Calculated properties

NiGeO3 (space group Pmma); r²SCAN+U; magnitude of the Ge quadrupole coupling constant: 30.9 MHz; Ge NQR frequency ν_NQR (highest line): 4.89 MHz
hexagonal Hf4AuInN2 (space group P-6m2); r2SCAN; magnitude of the N quadrupole coupling constant: 0.271 MHz; N NQR frequency ν_NQR (highest line): 0.203 MHz
tetragonal TaV2Pt (space group P42/mmc); r2SCAN; magnitude of the V quadrupole coupling constant: 2.33 MHz; V NQR frequency ν_NQR (highest line): 0.457 MHz
tetragonal Ti5Al2Sb (space group I4/mcm); r2SCAN; magnitude of the Sb quadrupole coupling constant: 25.9 MHz; Sb NQR frequency ν_NQR (highest line): 7.74 MHz
orthorhombic TiVIr2 (space group Cmcm); r2SCAN; magnitude of the V quadrupole coupling constant: 3.25 MHz; V NQR frequency ν_NQR (highest line): 0.692 MHz
tetragonal Ga2SbP (space group P-4m2); r²SCAN+rVV10; magnitude of the Sb quadrupole coupling constant: 61.3 MHz; Sb NQR frequency ν_NQR (highest line): 18.4 MHz; phosphorus electric field gradient (V_zz): -1.44 ×10²¹ V/m²; η_Q(P): 0.00
tetragonal MnAu5Bi (space group P4/mmm); r2SCAN; magnitude of the Bi quadrupole coupling constant: 116 MHz; Bi NQR frequency ν_NQR (highest line): 19.3 MHz
orthorhombic SrAu4Al (space group Cmcm); r2SCAN; magnitude of the Al quadrupole coupling constant: 6.98 MHz; Al NQR frequency ν_NQR (highest line): 1.87 MHz
monoclinic LiSr6Ru2O12 (space group C2/m); r2SCAN; magnitude of the Ru quadrupole coupling constant: 10.6 MHz; Ru NQR frequency ν_NQR (highest line): 3.17 MHz
tetragonal SrIrGa (space group P4/nmm); r2SCAN; magnitude of the Ga quadrupole coupling constant: 2.30 MHz; Ga NQR frequency ν_NQR (highest line): 1.15 MHz
monoclinic BaSr2VF8 (space group P2/m); r²SCAN+U; magnitude of the Sr quadrupole coupling constant: 29.6 MHz; Sr NQR frequency ν_NQR (highest line): 4.89 MHz; vanadium electric field gradient (V_zz): -2.55 ×10²¹ V/m²; η_Q(V): 0.05; magnitude of the V quadrupole coupling constant: 3.21 MHz; V NQR frequency ν_NQR (highest line): 0.687 MHz
tetragonal LaNi2GaSi (space group P4/nmm); r2SCAN; magnitude of the Ga quadrupole coupling constant: 14.4 MHz; Ga NQR frequency ν_NQR (highest line): 7.21 MHz; silicon electric field gradient (V_zz): -0.08 ×10²¹ V/m²; η_Q(Si): 0.00
monoclinic RbMgScTe3 (space group P21/m); r²SCAN+rVV10; magnitude of the Mg quadrupole coupling constant: 3.33 MHz; Mg NQR frequency ν_NQR (highest line): 0.946 MHz; scandium electric field gradient (V_zz): 1.19 ×10²¹ V/m²; η_Q(Sc): 0.22; magnitude of the Sc quadrupole coupling constant: 6.36 MHz; Sc NQR frequency ν_NQR (highest line): 1.36 MHz
CaIrCu (space group Imma); r2SCAN; magnitude of the Cu quadrupole coupling constant: 35.3 MHz; Cu NQR frequency ν_NQR (highest line): 17.7 MHz
monoclinic Ca2AlVO6 (space group C2/m); r2SCAN; magnitude of the Al quadrupole coupling constant: 0.465 MHz; Al NQR frequency ν_NQR (highest line): 0.137 MHz; vanadium electric field gradient (V_zz): 0.55 ×10²¹ V/m²; η_Q(V): 0.73; magnitude of the V quadrupole coupling constant: 0.689 MHz; V NQR frequency ν_NQR (highest line): 0.139 MHz
tetragonal Ir2InAl (space group P4/mmm); r2SCAN; magnitude of the Al quadrupole coupling constant: 1.15 MHz; Al NQR frequency ν_NQR (highest line): 0.345 MHz
CaMn2O4 (space group Fddd); r²SCAN+U; magnitude of the Mn quadrupole coupling constant: 36.6 MHz; Mn NQR frequency ν_NQR (highest line): 9.79 MHz; oxygen electric field gradient (V_zz): -4.51 ×10²¹ V/m²; η_Q(O): 0.46; magnitude of the O quadrupole coupling constant: 2.79 MHz; O NQR frequency ν_NQR (highest line): 0.806 MHz
orthorhombic Na5CuO2(OH)2 (space group Pnma); r2SCAN; magnitude of the H quadrupole coupling constant: 0.312 MHz; H NQR frequency ν_NQR (highest line): 0.235 MHz
monoclinic Zr2CuAs (space group P21/m); r2SCAN; magnitude of the As quadrupole coupling constant: 19.0 MHz; As NQR frequency ν_NQR (highest line): 10.5 MHz
Rb2Li2HfS4 (space group C2/m); r2SCAN; magnitude of the Li quadrupole coupling constant: 0.045 MHz; Li NQR frequency ν_NQR (highest line): 0.023 MHz; hafnium electric field gradient (V_zz): -13.1 ×10²¹ V/m²; η_Q(Hf): 0.62; magnitude of the Hf quadrupole coupling constant: 1067 MHz; Hf NQR frequency ν_NQR (highest line): 219 MHz
K2LiFeH6 (space group P-3m1); r2SCAN; magnitude of the H quadrupole coupling constant: 0.057 MHz; H NQR frequency ν_NQR (highest line): 0.046 MHz
hexagonal Ti3Mn2Ga3 (space group P-62m); r2SCAN; magnitude of the Mn quadrupole coupling constant: 10.6 MHz; Mn NQR frequency ν_NQR (highest line): 3.18 MHz; gallium electric field gradient (V_zz): -7.28 ×10²¹ V/m²; η_Q(Ga): 0.68; magnitude of the Ga quadrupole coupling constant: 30.1 MHz; Ga NQR frequency ν_NQR (highest line): 16.2 MHz
hexagonal ScGaAl (space group P-6m2); r2SCAN; magnitude of the Ga quadrupole coupling constant: 27.8 MHz; Ga NQR frequency ν_NQR (highest line): 13.9 MHz; aluminum electric field gradient (V_zz): 1.12 ×10²¹ V/m²; η_Q(Al): 0.00; magnitude of the Al quadrupole coupling constant: 3.98 MHz; Al NQR frequency ν_NQR (highest line): 1.19 MHz
tetragonal V2Rh9Al (space group P4/mmm); r2SCAN; magnitude of the Al quadrupole coupling constant: 1.07 MHz; Al NQR frequency ν_NQR (highest line): 0.320 MHz